DFT results

According to DFT-LDA, V_Te (q = 0) in TeOSe in P21/m, #11 (24-atom cell, from the pure elements) (remark: doubtful: it includes the strain energy of another functional's geometry) has a formation energy of 2.49 eV.

According to TM, a neutral Se vacancy (site 1 of 2) in Sn5Se4 in P21/c (36-atom cell, Sn-rich) (remark: doubtful: it includes the strain energy of another functional's geometry) has a formation energy of 0.71 eV.

According to HSE06 hybrid DFT, the (001) surface of Cs4CaF5 in I4/m (9.0 Å film) (remark: doubtful: it includes the strain energy of another functional's geometry) has a surface energy per unit area of 0.17 J/m^2.

At the r2SCAN meta-GGA level, a two-dimensional (2D) nanosheet of SnP2O6F2 in P-3, #147 (2 layers) shows an ionization potential (IP) of 8.99 eV.

At the r2SCAN meta-GGA level, Fe8Zn in I4/mmm, #139 shows a density of electronic states g(E) within roughly 0.4 eV on either side of the Fermi level of 0.635 states/eV per atom, a spin polarization near EF of -50.76 % and a largest on-site spin moment of 2.781 μ_B.

At the optB86b-vdW level, NbWAlC in P-3m1, #164 shows a density of electronic states g(E) within roughly 0.4 eV on either side of the Fermi level of 0.423 states/eV per atom.

According to WC, Ta6PdPt in Pm-3, #200 (remark: doubtful: it includes the strain energy of another functional's geometry) has an excess enthalpy over a mechanical mixture of Pm-3n Ta3Pt and Pm-3n Ta3Pd of -1.810 meV per atom.

At the PBEsol+D3(BJ) level, MgBi2O4(010) surface in C2/m, #12 (6.7 Å film) shows an ionization potential (IP) of 5.43 eV.

According to r2SCAN+rVV10, W_Ru in Ba2LaRuO6 in R-3, #148 (1 in 4) (remark: not the ground state) has a total spin moment ms of the cell of 8 μ_B and a largest on-site spin moment of 1.644 μ_B.

According to HISS, BiAsS3 in Pnma, #62 has a theoretical energy gap of 1.85 eV.

According to r2SCAN meta-GGA, the (010) surface of HfNb2IrO8 in Cmmm (10.2 Å film) (remark: doubtful: the run may have ended in a false, metastable or unconverged electronic or spin state) has a density of electronic states g(E) within roughly 0.2 eV on either side of the Fermi level of 0.159 states/eV per atom.

According to N12, V_Y (q = 0) in Y3Mn3S8 in R-3m, #166 (28-atom cell, from the pure elements) (remark: not the ground state; doubtful: it includes the strain energy of another functional's geometry) has a formation energy of 6.95 eV.

At the DFT-LDA level, a (100) film of RhAs (about 11 Å thick, with Sb for the outermost As) shows a theoretical energy gap of 0.00 eV.

According to r2SCAN meta-GGA, La_Ba in BaMg2AgGa in I4mm, #107 (1 in 5) has a substitution energy of -0.26 eV.

According to HSE12, Y2Se2Te in Immm, #71 has a theoretical energy gap of 2.48 eV.

According to rVV10, a two-dimensional (2D) nanosheet of HfSeHBr in R3m, #160 (2 layers) (remark: doubtful) has a me* of 0.44 m₀.

According to r2SCAN+D3(BJ), NbW2S3TeSe2 in Cm, #8 has a density of electronic states g(E) within roughly 0.4 eV on either side of the Fermi level of 0.300 states/eV per atom and an excess enthalpy over a mechanical mixture of Cm NbW2S3Te3 and Cm NbW2S3Se3 of 2.616 meV per atom.

At the r2SCAN+D3(BJ)-ATM level, Y4TeSe2 in R-3m, #166 shows a density of electronic states g(E) within roughly 0.4 eV on either side of the Fermi level of 0.562 states/eV per atom.

At the SOGGA level, TiRuO3(100) surface in P21/m, #11 (10.4 Å film) shows an ionization potential (IP) of 5.46 eV.

According to r2SCAN meta-GGA, Fe_Co in CoNi3Al4 in P4/mmm, #123 (1 in 8) has a density of electronic states g(E) within roughly 0.4 eV on either side of the Fermi level of 0.387 states/eV per atom, a spin polarization near EF of 0.01 %, a total spin moment ms of the cell of 9.637 μ_B and a largest on-site spin moment of 1.211 μ_B.

According to DFT (PBEsol), a neutral He interstitial in LiVF6 in C2/m (32-atom cell, from the pure elements) has a formation energy of 0.11 eV.

At the DFT-LDA level, Mg2Zn3S2Te3 in R3m, #160 shows a directionally averaged hole effective mass (harmonic mean) of 0.283 m₀.

According to r2SCAN+SOC, Sc_i (q = 0) in Sc2Sn3Bi in I41/amd, #141 (24-atom cell) has a density of electronic states g(E) within roughly 0.4 eV on either side of the Fermi level of 0.477 states/eV per atom.

At the r2SCAN meta-GGA level, Al_Sc in Y3ScO6 in Cmc21, #36 (1 in 4) (remark: doubtful: two programs disagree under PBEsol) shows a substitution energy of 1.26 eV.